Calculated properties

Formula  Space group  Case  Theory  Remark  Result
BeZnS₂  Pna2₁  copper at the zinc position (Cu_Zn), on 1 of 8 sublattice sites  DFT-r2SCAN  -  substitution energy E_sub 2.0 eV
Ta2Nb2Mn  I4/mmm  neutral Ta vacancy, 25-atom cell  DFT-r2SCAN  -  DOS near EF (about ±0.4 eV) 0.973 states/eV per atom
CoNiCuAl3  P4mm  Fe substituting for Ni, 1 in 4  DFT-HSE06  doubtful  substitution energy E_sub 1.2 eV
Nb₇Rh₆  R3̄m  (101̄1) slab, slab thickness = 13.3 Å  r2SCAN+SOC  doubtful: it includes the strain energy of another functional's geometry  E_surf 2.6 J m-2
Sr₂MnTeO₆  I4/m  (100) slab, slab thickness = 5.6 Å  DFT-r2SCAN  not the ground state  largest local spin magnetic moment μ_spin 2.445 μB
Pt₄S₃Se₄Te  P1  arsenic at the sulfur position (As_S) (site 2 of 3), on 1 of 6 sublattice sites  optPBE-vdW  doubtful: it includes the strain energy of another functional's geometry  substitution energy E_sub 0.3 eV
Ti₄In₂C  I4₁/amd  (001) slab, slab thickness = 19.1 Å  DFT-HSE06  -  workfunction 4.0 eV
NbOBr2  -  V substituting for Nb in a sheet, 1 in 8  DFT (LDA)  -  E_vac − E_CBM 4.8 eV
Sc₂FeS₄  I4₁/amd  neutral interstitial lithium (Liᵢ), 28-atom cell, chemical potentials of the pure elements  DFT-PBEsol  -  defect formation energy -2.0 eV
Zr₅Sb₃As  P6₃/mcm  indium at the antimony position (In_Sb), on 1 of 12 sublattice sites  DFT-HSE06  -  DOS near EF (about ±0.4 eV) 0.419 states/eV per atom
RbTlO  C2/m  (110) surface, 10.6 Å film  HLE16  -  calculated bandgap energy 2.2 eV
InAl₂AsSb₂  P1  neutral antimony vacancy (V_Sb) (next to 1 Al and 3 In), 48-atom cell, chemical potentials of the pure elements  DFT-HSE06  doubtful: it includes the strain energy of another functional's geometry  defect formation energy 2.3 eV